crystal; space group; case; method; remark; result
Hf₀.₅Zr₀.₅O₂:Sn (Pca2₁, Sn on 6.25% of cation sites); -; (111) thin film, in-plane biaxial strain +2%, one Hf₁₅Zr₁₅Sn₂O₆₄ quasirandom supercell, homogeneous ferroelectric switching with the path passing through the tetragonal polymorph; DFT (r2SCAN); not checked against measurements; "ferroelectric switching barrier 46.5 meV per formula unit; energy difference between the reversed and initial states at fixed dopant positions 5.6 meV per formula unit; P_sp (half the switching charge along c) 41.8 μC/cm2"
the reaction Hdmap* → dmap* + H* on Al/Cu-terminated θ-CuAl2(101); -; Hdmap: 1-dimethylamino-2-propanol, dmap: 1-dimethylamino-2-propoxide; rev-vdW-DF2; -; "r(O···H) of the scissile bond in the transition structure 1.38 angstrom; ν_imag of the transition state (magnitude, slab frozen) 1132 cm-1; Q_ads^TS (Bader, net) -0.68 e; ΔZPE‡ (forward) -0.20 eV"
tetragonal Al₃Hf; #139; freestanding 0.7-nm-thick (112)-oriented thin film, D0₂₂ structure, 3 atomic layers; PBEsol on rescaled r²SCAN geometries; -; g(E_F), electronic density of states per atom at the Fermi level 0.682 states/(eV atom)
SiH3(NMe2) adsorbed on hydroxylated monoclinic ZrO2(-111), with 2.3 terminal OH, 2.3 bridging OH and 2.3 H2O per nm²; -; non-dissociative adsorption, θ = 0.75 nm⁻²; RPBE-D3//r²SCAN+rVV10; not checked against measurements; E_ads (negative for stable adsorption) -0.62 eV
monoclinic hafnium oxide; #14; Ba-on-Hf substitution paired with a Li interstitial, charge 0, spin 1/2, about C1 symmetry, nucleus: O with 3 Hf at 2.04 to 2.12 Å, 2.63 Å from the atom with the most spin; r²SCAN on HSE06 geometries; this charge is never the stable one; "¹⁷O nuclear quadrupole coupling e²Qq/h -0.56 MHz; spin density integrated over the atom's Voronoi cell 0.031 electrons"
short-circuited Ir(001)/PbTiO₃(001)/Ir(001) capacitor with a tetragonal P4mm film; -; 16 cation planes thick, ending in TiO2 below and PbO above, fcc Ir strained to fit the film, abrupt single-domain model, at the bottom electrode; PBEsol with a finer k-mesh on r²SCAN+rVV10 geometries; "the same calculation in r2SCAN+rVV10 missed its lab check; carriers spilled into the film in r2SCAN+rVV10, so barriers and fields reflect a pinned band edge, not the interface; includes any change in the interface's bonding"; change in the interfacial barrier E_C − E_F on ferroelectric switching (P away from minus toward the electrode) 0.96 eV
cubic cobalt disilicide; #225; freestanding 1.24-nm-thick (100)-oriented thin film, 9 atomic layers thick, Si-terminated top and bottom, top side covered with 7.1 ordered O adatoms per nm², current in the [011] direction at 300 K; PBEsol on rescaled r²SCAN geometries; not checked against measurements; "Sharvin conductance per unit width with E_F shifted by -0.2 eV 9.85 G₀/nm; Sharvin conductance per unit width with E_F shifted by -0.1 eV 9.62 G₀/nm; Sharvin conductance per unit width with E_F shifted by +0.1 eV 9.38 G₀/nm; Sharvin conductance per unit width with E_F shifted by +0.2 eV 8.54 G₀/nm"
Ir(111), with a quarter layer of O in fcc hollows (2×2); -; "band of the rock of CH3 bonded to C (mixed with the C-C stretch of CH3 bonded to C; one mode per cell) at the reacting site after the step Ru(EtCp)2 → C14H17Ru* + H* (Ru(EtCp)2 dissociates at a C-H bond of an ethyl's CH3), cell area 1.0 nm²"; r²SCAN+rVV10; the product may have lower forms; contribution of the assigned motion to the band 43 %